DFT results

Compound	System	Method	Remark	Result
amorphous WO3 with an OH density of 4.1 nm⁻², as a model of native W oxide	reaction O-H* + HfCp(OMe)3 → O-Hf(C5H5)(OMe)2* + MeOH (HfCp(OMe)3 = (cyclopentadienyl)trimethoxohafnium), 1.46 nm² of surface per supercell	rev-vdW-DF2//r2SCAN+rVV10	not checked against measurements; one patch of a glass that a learned potential made	ΔEr for forming the adsorbed products from the non-interacting reactants -1.58 eV; ΔE, separated reactants → separated products -1.56 eV; by-product desorption energy 0.02 eV
hydrogen-transfer step NH3* + Me-amd* → NH2* + HMe-amd* over Ru(10-15)	HMe-amd: N,N'-dimethylacetamidine, Me-amd: N,N'-dimethylacetamidinate	r2SCAN+rVV10//rev-vdW-DF2	not checked against measurements	energy change of the surface reaction, each species adsorbed on its own -0.15 eV
amorphous SiOCN with 11% H (modelled as Si40O40N18C10H14)	reaction Si-O + H2O → Si-OH + H-O of one molecule with one Si-O bond, mean over 3 typical bonds	PBE0-D3(BJ) on r2SCAN+rVV10 geometries	the same calculation in r2SCAN+rVV10 missed its lab check on reaction energies; the glass is a bond-switching model; at some sites the attacked bond doesn't fully break	ΔE_rxn (vs. free molecule + empty glass, negative = favourable) 0.99 eV
H2* + F* → HF* + H* on Mo(110) (10.7 F/nm² precoverage)	slab area 1.12 × 10⁻¹⁴ cm² per cell	rev-vdW-DF2	not checked against measurements; an adsorbed state may be short-lived; the layer rearranges into a higher form than its reference, and a lower one may exist; the layer has a lower arrangement that the search missed	energy change of the surface reaction, each species adsorbed on its own 0.32 eV
bare TiN(100) slab	reaction [C2H3O2]* + Ru(C6H6)(chd) → [C2H3O2]Ru(C6H6)* + chd (Ru(C6H6)(chd) = (benzene)(1,3-cyclohexadiene)ruthenium) at a full inhibitor layer of acetic acid (bound by AcOH → C2H3O2* + ½ H2; 5.6 per nm²), 1.78 nm² of surface per supercell	optB88-vdW//r2SCAN+rVV10	not checked against measurements; a spectator ligand has slipped on or left its metal	ΔEr for forming the adsorbed products from the non-interacting reactants 2.61 eV; ΔE, separated reactants → separated products 3.21 eV
vitreous SiO2	reaction Si-O + HCl → Si-Cl + H-O of one molecule with one Si-O bond, attack on the Si of an SiO4 unit at one 1.62 Å bond chosen for a low saddle point, leaving O shared by 2 Si with a bridging angle of 128°	PBE0-D3(BJ) on r2SCAN+rVV10 geometries	the same calculation in r2SCAN+rVV10 missed its lab check on reaction energies; a learned potential made the glass	ΔE_rxn (vs. free molecule + empty glass, negative = favourable) 0.60 eV
scission of SiCl2I* into SiClI* and Cl* on Si-terminated MnP-type RhSi(011) (cell axes ordered b < a < c)	-	RPBE//rev-vdW-DF2	not checked against measurements	energy change of the surface reaction, each species adsorbed on its own -0.74 eV
the reaction CH2CHC* → CHCHC* + H* on Rh(211)	-	r2SCAN+rVV10//rev-vdW-DF2	not checked against measurements; the slab's lower magnetic state isn't used	energy change of the surface reaction, each species adsorbed on its own -0.34 eV
otherwise chlorine-terminated Si(001)-2×1 surface	reaction SiHCl(g) → SiHCl* (addition to dangling bonds; the Si atom bridges the two sites) at the two atoms of one dimer (bare Si and bare Si), simulation box cross-sectional area: 2.36 nm2	HSE06-D3(BJ)//r2SCAN+rVV10 with a ωB97M-V cluster correction	not checked against measurements	final-state energy referenced to the separated reactants -3.04 eV
clean (2×2)-reconstructed AlN(0001) with aluminum adatoms	reaction GeH4(g) → GeH3* + H* (dissociative adsorption; GeH3 goes to the Al rest atom and H to the Al adatom) at an adatom and the nearest rest atom (bare Al and bare Al), slab model with a 1.00 nm² lateral cell	rev-vdW-DF2//r2SCAN+rVV10	not checked against measurements; one fragment hasn't reached its own site; other bonds change too; the product isn't quite the equation's	product energy referenced to the separated reactants -1.57 eV
IrCl3* + H* -> IrCl2* + HCl* on Ir (111)	-	optB88-vdW//rev-vdW-DF2	this method puts whole depositions too far uphill; a bond is so stretched that an adsorbate may be little more than its pieces	energy change of the surface reaction, each species adsorbed on its own 0.86 eV
vitreous Zr2Al2O7	reaction Zr-O + HF → Zr-F + H-O of one molecule with one Zr-O bond, a single bond of length 2.03 Å selected for low TS energy, target Zr bound to 7 O, departing O bound to 1 Al plus 2 Zr at 104° and 129° from the bond	r2SCAN+rVV10	this method missed its lab check on reaction energies; a learned potential made the glass; other bonds change too; the search is unsure in glasses with a metal; the molecule falls apart with no barrier; the attacked bond doesn't fully break	ΔE_rxn (vs. free molecule + empty glass, negative = favourable) -0.88 eV
amorphous Si4O5N2	reaction Si-O + H2O → Si-OH + H-O of one molecule with one Si-O bond, lowest found in a search over such bonds	r2SCAN on r2SCAN+rVV10 geometries	the same calculation in r2SCAN+rVV10 missed its lab check on reaction energies; a learned potential made the glass	ΔE_rxn (vs. free molecule + empty glass, negative = favourable) -0.97 eV
dissociation of CH3C(CH2)(CH3)N* into CH3C(CH)(CH3)N* and H* on Si-terminated hexagonal MoSi2(10-11)	-	RPBE//rev-vdW-DF2	not checked against measurements	energy change of the surface reaction, each species adsorbed on its own -0.05 eV
acetylacetonate release CoO(acac)* → CoO* + acac* on cobalt (0001)	acac: acetylacetonate	optB88-vdW//rev-vdW-DF2	this method puts whole depositions too far uphill	energy change of the surface reaction, each species adsorbed on its own 0.54 eV
NiAl(110) with 6.5 Cl per nm² on its terrace	etch step *NiCl + *Cl → NiCl2(g) (the Ni is an adatom, and takes Cl from the terrace), 0.92 nm² cell	RPBE//r2SCAN+rVV10	not checked against measurements; a structure isn't fully relaxed	ΔE to the adsorbed final state, prior to desorption -0.08 eV; reaction energy to the adsorbed product in its lowest form found -0.11 eV
reaction Co(EtCp)2* + H* → Co(EtCp)* + EtCpH* on Si-terminated CoSi2(111)	EtCpH: 1-ethylcyclopentadiene	r2SCAN+rVV10//rev-vdW-DF2	this method puts whole depositions too far uphill	energy change of the surface reaction, each species adsorbed on its own -1.51 eV
the reaction Al(CH3)2ClI* + TiI3* → Ti(CH3)I3* + Al(CH3)ClI* on Al-terminated γ-TiAl(110)	-	rev-vdW-DF2	this method puts whole depositions too far uphill	energy change of the surface reaction, each species adsorbed on its own -0.40 eV
the reaction Ti(N(CH3)2)3(Cp)* → Ti(N(CH3)2)2(Cp)* + N(CH3)2* on Si-terminated C54-TiSi2(111)	-	optB88-vdW//rev-vdW-DF2	this method puts whole depositions too far uphill	energy change of the surface reaction, each species adsorbed on its own -0.89 eV
amorphous Si36N22C28H54 (SiCN:H, [H] = 39 at.%)	reaction Si-CH3 + HCl → Si-Cl + CH4 of one molecule with one Si-CH3 bond, one typical scissile bond (1.87 Å), attack at Si bearing 1 H and 3 C, leaving-group C attached to 3 H and 1 Si at 105°, 113° and 114° to the scissile bond	r2SCAN on r2SCAN+rVV10 geometries	the same calculation in r2SCAN+rVV10 missed its lab check on reaction energies; the glass is a bond-switching model	ΔE_rxn (vs. free molecule + empty glass, by-product removed to the gas phase, negative = favourable) -1.23 eV
the reaction Sc(cyclo[CCHCHCHCH])* → Sc* + cyclo[CCHCHCHCH]* on Al/Sc-terminated Al3Sc(111) precovered with 10.3 N per nm²	1.16 nm² cell	optB88-vdW//rev-vdW-DF2	this method puts whole depositions too far uphill; the surface itself rearranges; the layer rearranges into a higher form than its reference, and a lower one may exist; may include a further rebuilding of the surface	energy change of the surface reaction, each species adsorbed on its own -0.12 eV
RuSi(110) (CsCl type, Ru/Si-terminated): cyclo[C(CH2CH3)(SiI2)CHCHCHCH]* → cyclo[C(CH2CH3)(SiI)CHCHCHCH]* + I*	-	RPBE//rev-vdW-DF2	not checked against measurements	energy change of the surface reaction, each species adsorbed on its own 0.00 eV
amorphous Si3N4 film surface with NH2 and NH site densities of 4.3 and 4.3 nm⁻², respectively	reaction N-H* + Si2Cl6 → N-Si(SiCl3)Cl2* + HCl, 1.16 nm² of surface per supercell	optB88-vdW//r2SCAN+rVV10	not checked against measurements; its edge-sharing tetrahedra may be unusually reactive; one patch of a glass that a learned potential made; the slab has a lower form	ΔE, separated reactants → separated products -0.49 eV
adsorbed NH3 + adsorbed F → adsorbed NH2 + adsorbed HF on Si-terminated TaSi2(10-12)	-	optB88-vdW//rev-vdW-DF2	not checked against measurements	energy change of the surface reaction, each species adsorbed on its own 0.69 eV